Calculated properties

1. Cu-doped (11-22)[1-100] symmetric tilt GB in hcp Ru, 1 solute atom per 0.95 nm²: GGA-PBEsol (remark: the same calculation in r2SCAN missed its lab check) min E_seg vs. substitutional solute in bulk Ru (E_seg < 0: segregation favored) -0.27 eV